DFT results

Compound	Space group	Functional	Shear modulus [GPa]	Young's modulus [GPa]
KPt4CdB2	I-42m	r²SCAN	21	58
Ba3PtZrSe2S4	Cc	r²SCAN	24	61
Lu6Ni3Zn2	I4/mmm	r²SCAN	45	115
NaLiHfZr3N6	P3112	PBEsol	132	319
Y5Ge4Se14	P1	r²SCAN+rVV10	22	58
selenium dioxide (SeO2)	P42/mbc	r²SCAN+rVV10	15	38
CoRhGe2	P21/m	r²SCAN	82	209
Si4O5(BO3)2	P1	r²SCAN+rVV10	22	51